HSE06 on r2SCAN geometries predicts that R3m InGaZnO4 with 25% of the In atoms replaced by Ti (3.1×10²¹ cm⁻³) (host crystal with unmixed Ga and Zn layers at its undoped r2SCAN lattice constants, regularly spaced neutral dopants, without spin-orbit effects) (remark: not checked against measurements; other states lie between the host-like edges) has a calculated HOMO–LUMO gap of the doped supercell over the sampled k-points of 0.537 eV. r2SCAN on HSE06 geometries predicts that Cu_i in alpha-Al2O3 (R-3c) (charge +3, spin 1, about S6 symmetry, nucleus: Cu with 6 O at 1.92 Å, part of the defect and with the most spin) has an integrated spin magnetization in the atom's Voronoi volume of 0.945 electrons. ωB97M-V//ωB97X-D3(BJ) gives removal of one neutral bromine atom from gaseous OsBr3⁻ to leave OsBr2⁻ (remark: not checked against measurements) a dissociation energy at 0 K of 2.79 eV. r2SCAN meta-GGA predicts that an In atom (bonded to 5 O; 3.89 Å from the defect) at an O vacancy (charge 0; the missing O was bonded to 1 Ga and 2 Zn; nearest metals Zn at 1.7 Å, Ga at 1.9 Å, Zn at 2.5 Å, Zn at 3.3 Å and Ga at 3.8 Å) in low-density a-InGaZnO4 (ρ = 5.53 g/cm³) (remark: not checked against measurements; a learned potential made the glass; it may ionize in a larger cell; with the core hole its sign may differ) has an initial-state In 1s binding energy relative to the average for indium in the defect-free film of 0.07 eV and a ΔE_B(In 1s, initial state) with respect to the same site in the defect-free cell of 0.17 eV. r2SCAN+rVV10 predicts that an AbA BcB-stacked WSe2 bilayer at 0° twist (+1% equibiaxial strain, bottom-up stacking notation, uppercase anions) (remark: not checked against measurements) has a net number of electrons transferred per unit area from the lower layer to the upper layer of 1.52 ×10¹² cm⁻². r2SCAN meta-GGA predicts that an O atom (neighbours In at 2.07 Å (which has 5 O), In at 2.23 Å (5 O), In at 2.23 Å (5 O), In at 2.45 Å (6 O); 2.59 Å from the defect) at interstitial H (charge -1; as H on metal; nearest metals In at 1.8 Å, In at 1.9 Å, In at 2.8 Å, In at 2.9 Å and In at 3.5 Å) in In2O3 in the amorphous phase (remark: such values missed their lab check; a learned potential made the glass; usually not the lowest form at this charge) has a ¹⁷O quadrupole coupling C_Q (eQV_zz/h) of 1.98 MHz and an EFG asymmetry parameter η of 0.81. HSE06 on r2SCAN geometries gives bulk SiGe (F-43m) in which 3.12% of the germanium sites are occupied by phosphorus (impurity density 7.3×10²⁰ cm⁻³) (periodically doped ordered alloy, neutral impurities, r2SCAN cell parameters from before doping, excluding SOC) (remark: not checked against measurements) an ε_F − ε_c for the undoped host with a jellium background at matched electron concentration of 0.244 eV. DFT-LDA predicts that (Ca, O)-codoped zb-AlN (Ca on 4.17% of cation sites, O on 4.17% of anion sites) (zero pressure, one Al46Ca2N46O2 SQS) (remark: not checked against measurements) has an a-axis lattice parameter of 4.371 Å. r2SCAN on HSE06 geometries gives the C_Si–C_Si pair in beta-Si3N4 (charge -1, spin 1/2, about C1 symmetry, nucleus: N with 1 C at 1.45 Å and 2 Si at 1.75 to 1.77 Å, 1.45 Å from the atom with the most spin) (remark: this charge is never the stable one; in a test radical the isotropic part was over 25% off the all-electron value) a ¹⁴N isotropic hyperfine coupling constant of 6.35 MHz and a ¹⁴N anisotropic hyperfine constant b (A∥ = a + 2b) of 3.97 MHz. r2SCAN+rVV10 predicts that wurtzite Al0.67Sc0.33N alloyed with Y at 8.33% of the cation sites ((0001) film, ε_xx = ε_yy = -2%, single SQS cell (Al28Sc16Y4N48)) (remark: not checked against measurements) has a κ_⊥ (static, perpendicular to c, fixed strain) of 9.98 and a static relative permittivity ε_r along c at constant strain of 12.74. r2SCAN meta-GGA gives the P63mc phase of ZnO incorporating 2.6×10²¹ Nb atoms per cm³ in place of 6.25% of its Zn atoms (periodic dopants in charge state q = 0, undoped lattice parameters from r2SCAN, w/o SOC) (remark: the same calculation in HSE06 missed its lab check; the Fermi level is uncertain) an E_F − E_VBM of 2.912 eV and an absorption-edge blueshift of 1.899 eV. RPBE//rev-vdW-DF2 predicts that the reaction Ta(N(CH3)2)2(NH)* → Ta(N(CH3)2)(NH)* + N(CH3)2* on N-terminated ε-TaN(10-11) (remark: this method puts whole depositions too far uphill) has a ΔE_rxn (species adsorbed separately) of 0.43 eV. r2SCAN+rVV10//rev-vdW-DF2 gives the CH3C(O)2CHC(CH)O* + O* → CH3C(O)2CHC(C)O* + OH* step on the (110) surface of Mo (remark: the same calculation in rev-vdW-DF2 missed its lab check) an energy barrier measured from the isolated adsorbed reactants of 1.34 eV. HSE06 hybrid DFT gives v_Al in wurtzite AlN (charge -1, spin 1, about Cs symmetry, nucleus: Al with 4 N at 1.87 to 1.93 Å, 1.87 Å from the atom with the most spin, mean of 2 alike) (remark: the isotropic part lacks core polarization) a principal ²⁷Al hyperfine coupling of smallest magnitude of -12.8 MHz, an aluminum-27 A-tensor principal value ranked second by magnitude of -14.2 MHz and a principal ²⁷Al hyperfine coupling of largest magnitude of -14.4 MHz. r2SCAN + T-matrix and Boltzmann transport gives Cr_Mg in periclase (MgO) (charge state +1, 3 unpaired electrons, free-carrier scattering neglected, defect concentration 1 × 10²⁰ cm⁻³, T = 300 K, RTA) (remark: this method missed its lab check on dopants that give free carriers; the defect's scattering is probably a little low; leaves out scattering by the defect's spin or reorientation) a phonon frequency at 50% cumulative lattice thermal conductivity of 6.2 THz and a phonon mean free path at 50% cumulative thermal conductivity of 37 nm. r2SCAN+rVV10 predicts that the reaction Zn(CO)2* + 2 Cl* → Zn vacancy + ZnCl2(CO)2(g) at a top Zn atom (originally bonded to 4 Cl) on (100) surface of δ-ZnCl2 (1.82 nm² surface cell) (remark: not checked against measurements; a state may be metastable) has an E_des of the etch product of 1.99 eV.